Task: estimate the r2SCAN+rVV10 result for AgTcBr5 (C2/c).
Answer: magnetic moment 0.00 μB/atom

Q: What does r2SCAN+rVV10 give for K3Sc2PaTe6 (C2/m, monoclinic)?
A: The magnetic moment is 0.16 μB/atom.

Task: estimate the DFT (r2SCAN) result for ZrMn3Pd12 (P4/mmm).
Answer: magnetic moment 0.00 μB/atom

Task: estimate the DFT (r2SCAN) result for Mn4Pt15Ga (P4/mmm, tetragonal).
Answer: magnetic moment 0.92 μB/atom